First-principles data

Formula & Symmetry & Case & Theory & Remark & Result & experiment \\
\hline
DyClF2 & Cmcm & (010) surface & r2SCAN+rVV10 & 4f levels left out & depth of the conduction band minimum below the vacuum level in semilocal DFT 2.64 eV; semilocal ionization energy 8.31 eV & - \\
dolomite-type C$_{2}$MgO$_{6}$Sr & - & - & r2SCAN & - & volume per atom 11 Å³ per atom & - \\
monoclinic N$_{3}$Sc$_{2}$Zr & P2/m, monoclinic & - & r2SCAN+rVV10 & - & E$_{form}$ -2.2 eV per atom & - \\
K2(N3)Br & R-3m & (10-14) surface & r2SCAN & - & adsorption energy of intact H$_{2}$ (r²SCAN) -0.06 eV & - \\
tetragonal OPYZn & P4/nmm, tetragonal & - & NEVPT2 & - & Co²⁺ ⁴A_2 → ⁴T_1(F) transition energy 0.885 eV; Co²⁺ ⁴A_2 → ⁴T_1(P) transition energy 2.28 eV & - \\
monoclinic SSeSn & P2$_{1}$/c, monoclinic & - & r2SCAN+rVV10 & - & modulus of rigidity 8 GPa; modulus of elasticity in tension 20 GPa & - \\
Th3B2N3 & Cmmm & - & r2SCAN & - & net magnetic moment μ 0.0 μB per atom & - \\
TiGe & Pnma & (001) surface, slab: large & r2SCAN & - & ΔE_F* (r2SCAN) -1.90 eV & - \\
orthorhombic Ge$_{3}$NiSr$_{2}$ & Fmmm, orthorhombic & (111) surface, another cut, no spin & PBEsol & - & γ$_{surf}$ 0.9 J/m2 & - \\
Sr-åkermanite (MgO$_{7}$Si$_{2}$Sr$_{2}$) & P$\bar{4}$2$_{1}$m, tetragonal & - & r2SCAN+rVV10 & - & density 3.72 g/cm^3; energy above the lowest-energy combination of other phases -8 meV/atom; cohesive energy of the solid 6.23 eV per atom & - \\
monoclinic Al$_{2}$GaP$_{3}$ & Cc, monoclinic & - & DD-r2SCANH with spin-orbit coupling & - & calculated band gap 2.5 eV & - \\
Mn5Si3-type Si$_{3}$Ti$_{5}$ & - & no spin & r2SCAN & - & E$_{form}$ -0.8 eV per atom & Si3Ti5 (P63/mcm): formation enthalpy -139 kcal/mol (298 K) \\
Cu7MgIn8Te16 & I-4 & (100) surface & r2SCAN & - & γ$_{surf}$ 0.3 J/m2 & - \\
CuGa3As2Se2 & P-4m2 & (001) surface & r2SCAN+rVV10 & - & depth of the conduction band minimum below the vacuum level in semilocal DFT 4.33 eV; semilocal ionization energy 4.79 eV & - \\
Na2ZnBr4 & Pnma & neutral Zn vacancy & r2SCAN+rVV10 & - & change in total cell magnetization due to one vacancy 0.00 μ_B & - \\
kesterite Ag$_{2}$Se$_{4}$SiZn & - & (001) surface & r2SCAN+rVV10 & may be polar & γ$_{surf}$ 0.6 J/m2 & - \\
UIr2 & Fd-3m & - & r2SCAN & - & E$_{form}$ -0.7 eV per atom & - \\
Na3CoO3 & P-1 & - & r2SCAN+U & - & modulus of rigidity 29 GPa; modulus of elasticity in tension 74 GPa & - \\
monoclinic CuGa$_{3}$Mg$_{3}$ & C2/m, monoclinic & - & r2SCAN & - & E$_{form}$ -0.2 eV per atom & - \\
orthorhombic Ga$_{3}$Tb$_{2}$Zn$_{2}$ & Cmcm, orthorhombic & (151) surface & r2SCAN & - & WF 4.1 eV & - \\
cubic ordered In$_{0.75}$Ga$_{0.25}$P & P$\bar{4}$3m, cubic & - & HSE06 & - & net magnetic moment μ 0.0 μB per atom & - \\
cubic O$_{6}$OsRa$_{2}$Sr & Fm$\bar{3}$m, cubic & - & r2SCAN & - & E$_{form}$ -2.4 eV per atom & - \\
orthorhombic O$_{31}$SSn$_{16}$ & Fmm2, orthorhombic & (001) surface & r2SCAN & - & γ$_{surf}$ 1.2 J/m2 & - \\
orthorhombic CaGe$_{4}$O$_{12}$Tm$_{2}$ & Cmme, orthorhombic & - & HSE06 & - & E$_{form}$ -2.5 eV per atom & - \\